1. Ti_Si substitutional defect at the coincidence-site-lattice interface of Si-terminated CoSi<sub>2</sub>(111) and Ru(0001), interfacial solute density of one atom per 0.86 nm², 7:13 surface cells in coincidence at 5.2°, ruthenium layer strained by 2% and 2%: DFT-r2SCAN (remark: not checked against measurements; an idealized interface, with no sites tried inside the Ru; the conductor would break within itself first) surface segregation energy of a substitutional solute from bulk CoSi<sub>2</sub> onto the CoSi<sub>2</sub> fracture surface (< 0 when bound) -0.30 eV
2. Mn-for-Co substitution at the coincidence-site-lattice interface of CoSi<sub>2</sub>(111) and 3C-SiC(111), both Si-terminated, solute coverage 1 atom per 1.10 nm², 9:13 coincidence cell, 13.9° rotation, SiC strained 1.5% and 1.5%: DFT-r2SCAN (remark: not checked against measurements; an idealized interface, with no sites tried inside the SiC; includes a transfer of charge that parted faces wouldn't have) surface segregation energy from a substitutional site in bulk CoSi<sub>2</sub> to the SiC fracture surface (negative if favorable) -0.01 eV